Simulation summary

- gas-phase ligand exchange between SnCl2 and Zn(C2H5)2 to form Sn(C2H5)Cl and Zn(C2H5)Cl: collision-limit rate theory on r2SCAN-D4//ωB97X-D3(BJ) (remark: not checked against measurements; no saddle was found, and the real rate may be far lower) log10 of an upper limit on the rate constant (cm³ molecule⁻¹ s⁻¹) at 100 °C in the high-pressure limit -9.7, log10 of an upper limit on the rate constant (cm³ molecule⁻¹ s⁻¹) at 200 °C in the high-pressure limit -9.6, log10 of an upper limit on the rate constant (cm³ molecule⁻¹ s⁻¹) at 300 °C in the high-pressure limit -9.6, log10 of an upper limit on the rate constant (cm³ molecule⁻¹ s⁻¹) at 400 °C in the high-pressure limit -9.6
- oxidative addition reaction Ru(CO)3 + SiH4 → RuH(SiH3)(CO)3 in the gas phase: collision theory for hard spheres 5 Å across (remark: not checked against measurements; no saddle was found, and the real rate may be far lower; may be far slower at low pressure) log10 of an upper limit on the rate constant (cm³ molecule⁻¹ s⁻¹) at 100 °C in the high-pressure limit -9.4, log10 of an upper limit on the rate constant (cm³ molecule⁻¹ s⁻¹) at 200 °C in the high-pressure limit -9.3, log10 of an upper limit on the rate constant (cm³ molecule⁻¹ s⁻¹) at 300 °C in the high-pressure limit -9.3, log10 of an upper limit on the rate constant (cm³ molecule⁻¹ s⁻¹) at 400 °C in the high-pressure limit -9.2
- gas-phase ligand exchange between CuI and Si2H6 to form CuH and SiH3SiH2I: collision-limit rate theory on PBE0-D3(BJ)//ωB97X-D3(BJ) (remark: not checked against measurements; no saddle was found, and the real rate may be far lower) log10 of an upper limit on the rate constant (cm³ molecule⁻¹ s⁻¹) at 100 °C in the high-pressure limit -20.5, log10 of an upper limit on the rate constant (cm³ molecule⁻¹ s⁻¹) at 200 °C in the high-pressure limit -18.1, log10 of an upper limit on the rate constant (cm³ molecule⁻¹ s⁻¹) at 300 °C in the high-pressure limit -16.5, log10 of an upper limit on the rate constant (cm³ molecule⁻¹ s⁻¹) at 400 °C in the high-pressure limit -15.4
- Ir(acac)(CO) + H2 → IrH2(acac)(CO) (oxidative addition, gas phase), acac: acetylacetonate: collision theory for hard spheres 5 Å across (remark: not checked against measurements; no saddle was found, and the real rate may be far lower; may be far slower at low pressure) log10 of an upper limit on the rate constant (cm³ molecule⁻¹ s⁻¹) at 100 °C in the high-pressure limit -8.8, log10 of an upper limit on the rate constant (cm³ molecule⁻¹ s⁻¹) at 200 °C in the high-pressure limit -8.8, log10 of an upper limit on the rate constant (cm³ molecule⁻¹ s⁻¹) at 300 °C in the high-pressure limit -8.7, log10 of an upper limit on the rate constant (cm³ molecule⁻¹ s⁻¹) at 400 °C in the high-pressure limit -8.7
- gas-phase ligand exchange between NbI5 and AlCl3 to form NbClI4 and AlCl2I: collision-limit rate theory on PBE0-D3(BJ)//ωB97X-D3(BJ) (remark: not checked against measurements; no saddle was found, and the real rate may be far lower) log10 of an upper limit on the rate constant (cm³ molecule⁻¹ s⁻¹) at 100 °C in the high-pressure limit -9.8, log10 of an upper limit on the rate constant (cm³ molecule⁻¹ s⁻¹) at 200 °C in the high-pressure limit -9.8, log10 of an upper limit on the rate constant (cm³ molecule⁻¹ s⁻¹) at 300 °C in the high-pressure limit -9.7, log10 of an upper limit on the rate constant (cm³ molecule⁻¹ s⁻¹) at 400 °C in the high-pressure limit -9.6
- gas-phase ligand exchange between HfCl4 and AlH3 to form HfHCl3 and AlH2Cl: collision-limit rate theory on CCSD(T)//ωB97X-D3(BJ) (remark: not checked against measurements; no saddle was found, and the real rate may be far lower) log10 of an upper limit on the rate constant (cm³ molecule⁻¹ s⁻¹) at 100 °C in the high-pressure limit -13.1, log10 of an upper limit on the rate constant (cm³ molecule⁻¹ s⁻¹) at 200 °C in the high-pressure limit -12.0, log10 of an upper limit on the rate constant (cm³ molecule⁻¹ s⁻¹) at 300 °C in the high-pressure limit -11.2, log10 of an upper limit on the rate constant (cm³ molecule⁻¹ s⁻¹) at 400 °C in the high-pressure limit -10.7
- gas-phase formation of Rh(CH3O)Cl2 and HCl from RhCl3 and CH3OH by protonolysis: collision-limit rate theory on PBE0-D3(BJ)//ωB97X-D3(BJ) (remark: the same calculation in ωB97M-V missed its lab check on rates; no saddle was found, and the real rate may be far lower; a ground state's spin is unsure) log10 of an upper limit on the rate constant (cm³ molecule⁻¹ s⁻¹) at 100 °C in the high-pressure limit -12.1, log10 of an upper limit on the rate constant (cm³ molecule⁻¹ s⁻¹) at 200 °C in the high-pressure limit -11.7, log10 of an upper limit on the rate constant (cm³ molecule⁻¹ s⁻¹) at 300 °C in the high-pressure limit -11.4, log10 of an upper limit on the rate constant (cm³ molecule⁻¹ s⁻¹) at 400 °C in the high-pressure limit -11.2
- the gas-phase reaction Zr(N(CH3)2)4 + HOSiH2OSiH2OH → Zr(OSiH2OSiH2OH)(N(CH3)2)3 + HN(CH3)2, second reactant: a molecular model of a pair of neighbouring silanols; surface modeled: silica: collision theory for hard spheres 5 Å across (remark: not checked against measurements; no saddle was found, and the real rate may be far lower; a proton relay through the neighboring OH wasn't searched, and can be far lower) log10 of an upper limit on the rate constant (cm³ molecule⁻¹ s⁻¹) at 100 °C in the high-pressure limit -9.6, log10 of an upper limit on the rate constant (cm³ molecule⁻¹ s⁻¹) at 200 °C in the high-pressure limit -9.6, log10 of an upper limit on the rate constant (cm³ molecule⁻¹ s⁻¹) at 300 °C in the high-pressure limit -9.5, log10 of an upper limit on the rate constant (cm³ molecule⁻¹ s⁻¹) at 400 °C in the high-pressure limit -9.5
- gas-phase ligand exchange between HfF4 and AlH3 to form HfHF3 and AlH2F: collision-limit rate theory on ωB97M-V//ωB97X-D3(BJ) (remark: not checked against measurements; no saddle was found, and the real rate may be far lower; the pair may be trapped as a complex) log10 of an upper limit on the rate constant (cm³ molecule⁻¹ s⁻¹) at 100 °C in the high-pressure limit -11.6, log10 of an upper limit on the rate constant (cm³ molecule⁻¹ s⁻¹) at 200 °C in the high-pressure limit -10.8, log10 of an upper limit on the rate constant (cm³ molecule⁻¹ s⁻¹) at 300 °C in the high-pressure limit -10.4, log10 of an upper limit on the rate constant (cm³ molecule⁻¹ s⁻¹) at 400 °C in the high-pressure limit -10.0
- gas-phase oxidative addition Ir(EtCp) + HCl → IrH(EtCp)Cl: collision theory for hard spheres 5 Å across (remark: not checked against measurements; no saddle was found, and the real rate may be far lower; needs a change of spin, so may be far slower; may be far slower at low pressure) singlet-channel upper bound on log₁₀[k∞(100 °C)/(cm³ molecule⁻¹ s⁻¹)] -9.4, singlet-channel upper bound on log₁₀[k∞(200 °C)/(cm³ molecule⁻¹ s⁻¹)] -9.4, singlet-channel upper bound on log₁₀[k∞(300 °C)/(cm³ molecule⁻¹ s⁻¹)] -9.3, singlet-channel upper bound on log₁₀[k∞(400 °C)/(cm³ molecule⁻¹ s⁻¹)] -9.3
- the gas-phase protolysis AlCl3 + H2O2 → Al(OOH)Cl2 + HCl: collision-limit rate theory on PBE0-D3(BJ)//ωB97X-D3(BJ) (remark: the same calculation in ωB97M-V missed its lab check on rates; no saddle was found, and the real rate may be far lower; a second search found a slower path, over a saddle) log10 of an upper limit on the rate constant (cm³ molecule⁻¹ s⁻¹) at 100 °C in the high-pressure limit -11.3, log10 of an upper limit on the rate constant (cm³ molecule⁻¹ s⁻¹) at 200 °C in the high-pressure limit -11.0, log10 of an upper limit on the rate constant (cm³ molecule⁻¹ s⁻¹) at 300 °C in the high-pressure limit -10.7, log10 of an upper limit on the rate constant (cm³ molecule⁻¹ s⁻¹) at 400 °C in the high-pressure limit -10.5
- gas-phase ligand exchange between ScCl3 and AlH3 to form ScHCl2 and AlH2Cl: collision-limit rate theory on r2SCAN-D4//ωB97X-D3(BJ) (remark: not checked against measurements; no saddle was found, and the real rate may be far lower; the pair may be trapped as a complex) log10 of an upper limit on the rate constant (cm³ molecule⁻¹ s⁻¹) at 100 °C in the high-pressure limit -16.8, log10 of an upper limit on the rate constant (cm³ molecule⁻¹ s⁻¹) at 200 °C in the high-pressure limit -14.8, log10 of an upper limit on the rate constant (cm³ molecule⁻¹ s⁻¹) at 300 °C in the high-pressure limit -13.6, log10 of an upper limit on the rate constant (cm³ molecule⁻¹ s⁻¹) at 400 °C in the high-pressure limit -12.6
- gas-phase ligand exchange between Al(CH3)2Cl and Zn(C2H5)2 to form Al(C2H5)(CH3)2 and Zn(C2H5)Cl: collision-limit rate theory on PBE0-D3(BJ)//ωB97X-D3(BJ) (remark: not checked against measurements; no saddle was found, and the real rate may be far lower) log10 of an upper limit on the rate constant (cm³ molecule⁻¹ s⁻¹) at 100 °C in the high-pressure limit -11.0, log10 of an upper limit on the rate constant (cm³ molecule⁻¹ s⁻¹) at 200 °C in the high-pressure limit -10.7, log10 of an upper limit on the rate constant (cm³ molecule⁻¹ s⁻¹) at 300 °C in the high-pressure limit -10.4, log10 of an upper limit on the rate constant (cm³ molecule⁻¹ s⁻¹) at 400 °C in the high-pressure limit -10.3
- the gas-phase ligand exchange Co(tmeda)Cl2 + BH3 → CoH(tmeda)Cl + BH2Cl, tmeda: tetramethylethylenediamine: collision-limit rate theory on PW6B95-D3(BJ)//ωB97X-D3(BJ) (remark: not checked against measurements; no saddle was found, and the real rate may be far lower) log10 of an upper limit on the rate constant (cm³ molecule⁻¹ s⁻¹) at 100 °C in the high-pressure limit -19.7, log10 of an upper limit on the rate constant (cm³ molecule⁻¹ s⁻¹) at 200 °C in the high-pressure limit -17.2, log10 of an upper limit on the rate constant (cm³ molecule⁻¹ s⁻¹) at 300 °C in the high-pressure limit -15.5, log10 of an upper limit on the rate constant (cm³ molecule⁻¹ s⁻¹) at 400 °C in the high-pressure limit -14.3
- gas-phase ligand exchange between CuI and Zn(C2H5)2 to form Cu(C2H5) and Zn(C2H5)I: collision-limit rate theory on ωB97M-V//ωB97X-D3(BJ) (remark: not checked against measurements; no saddle was found, and the real rate may be far lower) log10 of an upper limit on the rate constant (cm³ molecule⁻¹ s⁻¹) at 100 °C in the high-pressure limit -10.5, log10 of an upper limit on the rate constant (cm³ molecule⁻¹ s⁻¹) at 200 °C in the high-pressure limit -10.2, log10 of an upper limit on the rate constant (cm³ molecule⁻¹ s⁻¹) at 300 °C in the high-pressure limit -10.0, log10 of an upper limit on the rate constant (cm³ molecule⁻¹ s⁻¹) at 400 °C in the high-pressure limit -9.9
- Ni(tmeda)Cl2 + BH3 → NiH(tmeda)Cl + BH2Cl ligand-transfer reaction in the gas phase, tmeda: tetramethylethylenediamine: collision-limit rate theory on PW6B95-D3(BJ)//ωB97X-D3(BJ) (remark: not checked against measurements; no saddle was found, and the real rate may be far lower; a ground state's spin is unsure) log10 of an upper limit on the rate constant (cm³ molecule⁻¹ s⁻¹) at 100 °C in the high-pressure limit -18.0, log10 of an upper limit on the rate constant (cm³ molecule⁻¹ s⁻¹) at 200 °C in the high-pressure limit -15.9, log10 of an upper limit on the rate constant (cm³ molecule⁻¹ s⁻¹) at 300 °C in the high-pressure limit -14.5, log10 of an upper limit on the rate constant (cm³ molecule⁻¹ s⁻¹) at 400 °C in the high-pressure limit -13.5